Calculated properties

When SnSSe (P3m1) is calculated with PBE+D3(BJ), the electronic DOS in a window of about ±0.4 eV centered on the Fermi energy is 0.390 states/eV per atom.
When tetragonal EuPd₂Ge₂ (P4/nmm, No. 129) is calculated with DFT (PBE), the net magnetization is 1.38 μB per atom.
We ran PET-OMat-S (machine-learned potential) on orthorhombic MnFe₂Pt₂Co₇ (Pmm2, No. 25) (remark: without LO-TO splitting) and found that its highest optical phonon frequency at Γ is 278 1/cm.
When orthorhombic Ga₆AlSb₇ (Imm2, No. 44) (pressure: 3 GPa) is calculated with DFT (r2SCAN), the first-shell Al bond distance (max.) is 2.632 Å and the relative change in volume ΔV/V0 is -4.816 %.
When tetragonal MgLa₂O₄ (I4/mmm, No. 139) (-0.8% equibiaxial strain in (001)) is calculated with DFT (PBE), the mean atomic volume is 13.7 Å³ per atom.
When PdAl2Ge2 (P-3m1) is calculated with DFT-LDA, the formation energy from the elements is -0.14 eV atom⁻¹.
We ran DFT (PBEsol) on antifluorite Na2Se (Fm-3m) (-1% biaxial strain in the (110) plane) and found that its strain energy is 1.348 meV atom⁻¹ and its average in-plane stress (tensile positive) is -0.537 GPa.
We ran DFT (PBE) on monoclinic SnGe₇ (Cm, No. 8) (pressure: 0.5 GPa) and found that its mean atomic volume is 25.2 Å³ per atom.
When tetragonal SrAl₂TiO₆ (P4/mmm, No. 123) is calculated with r2SCAN+rVV10, the calculated Eg (direct) is 1.038 eV.
When Hg8S7Se (P3m1) is calculated with Stillinger-Weber (force field), the mean atomic volume is 25.5 Å³ per atom.
We ran DFT (PBE) on trigonal La₃YO₆ (P3m1, No. 156) (+1% biaxial strain in (0001), no Poisson relaxation) (remark: doubtful) and found that its effective mass of electrons is 1.26 m_0.
We ran DFT (r2SCAN) on hexagonal MoAl₅ (P6₃22, No. 182) and found that its electronic DOS in a window of about ±0.4 eV centered on the Fermi energy is 0.180 states/eV per atom.
We ran PET-OMAD-S (machine-learned potential) on tetragonal CdZnSe₂ (P4̄m2, No. 115) and found that its single-crystal elastic constant C44 is 29.15 GPa, its νH is 0.332, its longitudinal wave speed cL in a polycrystal is 3.898 km/s, its aggregate shear-wave velocity VS is 1.956 km/s and its θD from elastic constants is 223.0 K.
In experiments on KNbO3 (Pm-3m), a = 4.02 Å (E2_1 (perovskite type)) and the density is 4.634 g/cm³ (cubic perovskite, calculated from crystal structure). We ran DFT (PBEsol) on cubic KNbO₃ (Pm3̄m, No. 221) and found that its lattice parameter a is 3.985 Å, its volumetric mass density is 4.724 g/cm^3, its average distance from each atom to its closest neighbor is 2.157 Å, its shortest center-to-vertex distance in the K coordination polyhedron is 2.818 Å and its first-shell K bond distance (max.) is 2.818 Å.
When orthorhombic WMo₅C₆ (Amm2, No. 38) is calculated with MACE-MPA-0 (machine-learned potential), the frequency of the lowest Γ-point optical mode (negative values denote imaginary frequencies) is 127.0 1/cm.
We ran MACE-MPA-0 (machine-learned potential) on tetragonal HfZrSi₂O₈ (I4̄m2, No. 119) (-1.5% equibiaxial strain in (001)) and found that its strain energy is 5.891 meV atom⁻¹ and its average in-plane stress (tensile positive) is -5.849 GPa.